First-principles data

1. CN2Ta6 (P-3m1, #164): r2SCAN density of states within about 0.4 eV of the Fermi energy 0.386 states/eV per atom
2. AlNb2 (I4/mcm, #140): PBEsol density of states within about 0.4 eV of the Fermi energy 0.720 states/eV per atom
3. F6PdSb (Fm-3m, #225): HSE06 (remark: doubtful: the run may have ended in a false, metastable or unconverged electronic or spin state) density of states within about 0.4 eV of the Fermi energy 0.454 states/eV per atom
4. TiNb5 (C2/m): LDA density of states within about 0.4 eV of the Fermi energy 1.478 states/eV per atom
5. AgB2Ba2O6 (C2/m, #12), point defect Si_B, 1 out of 6: HSE06 density of states within about 0.4 eV of the Fermi energy 0.006 states/eV per atom
6. ordered Zr0.5Ti0.5VN2 (R3m, #160), point defect Ni_V (site 1 of 4), doped with 25% nickel: PBEsol density of states within about 0.4 eV of the Fermi energy 0.571 states/eV per atom, spin polarisation in the vicinity of the Fermi level -11.73 %, cell spin magnetic moment 1.097 Bohr magnetons, highest spin magnetic moment among all atomic sites 1.021 Bohr magnetons
7. Co5Pd (P-3m1, #164): PBEsol density of states within about 0.4 eV of the Fermi energy 0.980 states/eV per atom, spin polarisation in the vicinity of the Fermi level -49.74 %, Hill shear modulus 101.1 GPa, isotropic Young's modulus in the Voigt–Reuss–Hill (VRH) scheme 265.3 GPa, C11 397.7 GPa, C12 183.1 GPa
8. ordered Sn0.125Si0.875 (P2_1/m, #11), point defect Al_Sn, doped with 12.5% aluminum: PBEsol density of states within about 0.4 eV of the Fermi energy 0.142 states/eV per atom
9. NbSnTi2 (Ama2, #40), neutral point defect Sn_Ti (site 2 of 2), supercell of 32 atoms: r2SCAN density of states within about 0.4 eV of the Fermi energy 1.111 states/eV per atom
10. Ge3Nb4Ta (C2/c, #15): PBEsol density of states within about 0.4 eV of the Fermi energy 0.547 states/eV per atom
11. InPdU (P-62m, #189), point defect Ni_Pd (next to 6 In and 3 U), doped with 11.1% nickel: PBEsol density of states within about 0.4 eV of the Fermi energy 2.236 states/eV per atom, spin polarisation in the vicinity of the Fermi level 72.95 %, cell spin magnetic moment 20.55 Bohr magnetons, highest spin magnetic moment among all atomic sites 2.020 Bohr magnetons
12. Al2BaMgSi (Imm2, #44): HSE06 density of states within about 0.4 eV of the Fermi energy 0.248 states/eV per atom
13. antiperovskite AlCTi3, point defect Nb_Al, doped with 25% niobium: rev-vdW-DF2 density of states within about 0.4 eV of the Fermi energy 0.793 states/eV per atom
14. C3Mo4Ta2 (C2/m, #12), neutral point defect Mo_i, supercell of 27 atoms: LDA density of states within about 0.4 eV of the Fermi energy 0.494 states/eV per atom
15. AlCoGa4 (I4/mcm, #140), neutral point defect Al_Ga, supercell of 24 atoms: r2SCAN-L density of states within about 0.4 eV of the Fermi energy 0.387 states/eV per atom
16. B2 RuTi, point defect Mg_Ru, 1 out of 16: r2SCAN+SOC density of states within about 0.4 eV of the Fermi energy 0.303 states/eV per atom
17. PdSn2 (Fm-3m, #225), neutral point defect O_i, supercell of 24 atoms: r2SCAN density of states within about 0.4 eV of the Fermi energy 0.353 states/eV per atom
18. BiO12Y6 (R-3, #148), point defect S_O (3-fold site), doped with 4.17% sulfur: r2SCAN density of states within about 0.4 eV of the Fermi energy 0.001 states/eV per atom
19. Sc5Si3 (P6_3/mcm, #193), point defect Bi_Sc (8-fold site), doped with 5% bismuth: HSE06 density of states within about 0.4 eV of the Fermi energy 0.441 states/eV per atom
20. Si8Ti3W (C222, #21), neutral point defect V_Ti (site 1 of 2), supercell of 24 atoms: GAM density of states within about 0.4 eV of the Fermi energy 0.312 states/eV per atom
21. Sr2Au3Sn4Ge (C222): r2SCAN density of states within about 0.4 eV of the Fermi energy 0.327 states/eV per atom
22. Al3Hf3PdRh2 (P31m, #157), neutral point defect Rh_Al, supercell of 27 atoms: PBEsol density of states within about 0.4 eV of the Fermi energy 0.573 states/eV per atom
23. Pt2Sn3 (P6_3/mmc, #194), point defect Cd_Sn (10-fold site), doped with 4.17% cadmium: HSE06 density of states within about 0.4 eV of the Fermi energy 0.266 states/eV per atom
24. MoTaS2Se2 (P-6m2): rev-vdW-DF2 density of states within about 0.4 eV of the Fermi energy 0.465 states/eV per atom
25. BaPdCu5P2 (P4/mmm), As substituting for P, 1 in 8: PBEsol density of states within about 0.4 eV of the Fermi energy 0.373 states/eV per atom
26. Al3FeSi2Ti3 (P31m, #157), point defect Ni_Si, 1 out of 6: r2SCAN density of states within about 0.4 eV of the Fermi energy 0.589 states/eV per atom
27. IrNiZr (P2_1/m, #11): PBEsol density of states within about 0.4 eV of the Fermi energy 0.765 states/eV per atom
28. NbAu2 (P6/mmm), Zr substituting for Nb, 1 in 9: r2SCAN+D3(BJ) density of states within about 0.4 eV of the Fermi energy 0.320 states/eV per atom
29. CMo2Si2Y (P4/mmm, #123), point defect Ge_Si, 1 out of 16: r2SCAN+SOC density of states within about 0.4 eV of the Fermi energy 0.490 states/eV per atom
30. PdV7 (I4/mmm, #139), point defect Ni_Pd, 1 out of 4: r2SCAN+rVV10 density of states within about 0.4 eV of the Fermi energy 1.013 states/eV per atom
31. Os3Pu5 (C2/c, #15), point defect La_Pu (6-fold site), 1 out of 20: optPBE-vdW density of states within about 0.4 eV of the Fermi energy 2.720 states/eV per atom, spin polarisation in the vicinity of the Fermi level 74.67 %, cell spin magnetic moment 91.94 Bohr magnetons, highest spin magnetic moment among all atomic sites 5.003 Bohr magnetons
32. MoIr2 (I41/amd): HSE06 density of states within about 0.4 eV of the Fermi energy 0.489 states/eV per atom